Calculated properties

Crystal; Case; Theory; Remark; Spin-up minus spin-down s-electron count in the atomic PAW sphere [electrons]; p contribution to the atom's net spin in its projector augmented-wave (PAW) sphere [electrons]; l = 2 spin population in the atom's PAW augmentation sphere [electrons]
InGaZnO4 in the amorphous state; "Ga atom (neighbours O at 1.80, 1.87, 1.87 and 1.89 Å; nearest metal Ga at 3.12 Å; 3.16 Å from the defect) at interstitial H (charge 0; as H on metal; nearest metals Zn at 1.9 Å, In at 2.7 Å, Ga at 2.9 Å, Ga at 3.2 Å and In at 3.2 Å)"; LAK on r²SCAN geometries; "a learned potential made the glass; the structure isn't a minimum in HSE06; this form is never the stable one in HSE06"; -0.002; -0.002; 0.001